First-principles data

r²SCAN run on BaTiN2 in I-42d, No. 122, at 5 GPa finished: static dielectric constant κ = 19.4
r2SCAN+D3(BJ)-ATM run on YGaAl2N4 in Pmm2, +2.4% uniaxial strain along [010] finished: static dielectric constant κ = 10.7
r2SCAN+D3(BJ) run on dolomite-type SrMgC2O6, (0001) biaxial strain, ε∥ = +2%, ε⊥ = 0 finished: static dielectric constant κ = 9.0
GGA-PBEsol run on CaZrPbO5 in P-1, No. 2, +2.4% uniaxial strain parallel to [100] finished: static dielectric constant κ = 43.5
GGA-PBEsol run on Mg2CuGaS4 in I-42m, No. 121 finished: static dielectric constant κ = 8.4
GGA-PBEsol run on CsK2AsO4 in I-42m, No. 121, at 2.5 GPa finished: static dielectric constant κ = 9.9
GGA-PBEsol run on ordered MgGe0.5Si0.5P2 in I-4, No. 82 (remark: doubtful) finished: static dielectric constant κ = 11.8
r2SCAN+D4 run on hexagonal InGaO3 (remark: doubtful: the differences between the cells may be largely numerical noise or rounding) finished: static dielectric constant κ = 11.6